Nb3NiN [Cmcm] was studied in r2SCAN, where its plasma frequency equals 3.41 eV, its √⟨v_F²⟩ equals 2.38 ×10⁵ m/s, its resistivity–mean free path product (ρλ) equals 11.4 ×10⁻¹⁶ Ω m², its lowest Drude plasma frequency equals 2.89 eV, its max. plasma freq. equals 3.82 eV and its resistivity scaling figure of merit ρλ for the best axis equals 8.91 ×10⁻¹⁶ Ω m².
Within r2SCAN, CaAu10Zn2 [Fmmm] is found to have a perceptual lightness L* of 88, an a* value of -1, a b* of 12 and a metric chroma C*_ab of 12.
Within r²SCAN+rVV10, La4PTeS2 [P2/m] is found to have an occupied Te 5s band centre relative to E_F of -12.05 eV, a n(Te 5p) per atom summed over filled states of 4.3, an occupied Te 5p band centre relative to E_F of -3.77 eV, a n(S 3p) per atom summed over filled states of 4.5 and an occupied S 3p band centre relative to E_F of -4.49 eV.
AlAm3S6 [Cmc21] was studied in r2SCAN, where its ρλ figure of merit along the worst transport axis equals 381 ×10⁻¹⁶ Ω m² and its degree of transport spin polarisation equals 100 %.
RbF·H2O [Pnma] was studied in r²SCAN shifted to the HSE06 gap, where its n_a(589 nm) equals 1.42, its index of refraction for b-polarized light (589 nm) equals 1.44 and its real part of the refractive index for E ∥ c at 589 nm equals 1.42.
stannous metaphosphate (SnP2O6) [Cc] was studied in r2SCAN, where its theoretical min. direct gap equals 4.44 eV and its bandgap calculated with spin–orbit coupling (SOC) equals 4.18 eV.
Within r²SCAN+rVV10 shifted to the HSE06 gap, UTe2Cl2 [C2/m] is found to have a long-wavelength refractive index of 3.17, a clamped-ion dielectric permittivity ε(∞) of 10.0, a RI at 589 nm of 2.96, a birefringence Δn at long wavelengths of 0.893, a double refraction for 589 nm light of 1.867 and a direct absorption edge (α = 1 μm⁻¹) of 0.84 eV.
La2BiSe [R-3m] was studied in r²SCAN+rVV10, where its ε_2^inter(0.5 eV) equals 20, its ε_2^inter(0.75 eV) equals 7.5, its ε_2^inter(1 eV) equals 3.3, its ε_2^inter(1.25 eV) equals 2.1, its ε_2^inter(1.5 eV) equals 3.8 and its ε_2^inter(2 eV) equals 5.5.
SrPtBi [I41md] was studied in r²SCAN+rVV10, where its ratio of absorption cross-section to particle volume for a small sphere suspended in water at wavelengths of 400 to 700 nm equals 19 μm²/μm³ and its ratio of absorption cross-section to particle volume for a small sphere suspended in water at wavelengths of 700 to 1350 nm equals 9.4 μm²/μm³.
Within r2SCAN, Ca2AgSn2 [P4/mbm] is found to have a real relative permittivity (n² − k²) at 633 nm of -1.5 and an Im(ε) at 633 nm of 21.
Within r2SCAN, ErNiGe2 [Cmcm] is found to have a DOS at the Fermi level of 0.37 per eV per atom.
C9H19AlN2 [Pmmn] was studied in r²SCAN+rVV10, where its m_h* (∥ a) equals 1.3 m₀, its m_h* (∥ b) equals 1.7 m₀ and its c-axis hole mass m_h,c equals 14 m₀.
Within r2SCAN, Bi4Ta3O14 [C2/c] is found to have a shortest Ta–O distance of 1.91 Å and a shortest Bi–O distance of 2.19 Å.
Cs2HgMnCl6 [Fm-3m] was studied in r²SCAN+U+rVV10, where its atomic volume equals 28 Å³/atom.
C7H8Cl2O4 [C2] was studied in r²SCAN+rVV10, where its mean net atomic charge of C from Bader analysis equals 0.64 e, its mean net atomic charge of H from Bader analysis equals 0.06 e, its mean net atomic charge of O from Bader analysis equals -1.13 e and its mean net atomic charge of Cl from Bader analysis equals -0.23 e.
Within r²SCAN+rVV10, Fr2EuH4 [I4/mmm] is found to have an absolute value of the spin moment μ_S at the Eu site (SOC included) of 6.62 Bohr magnetons.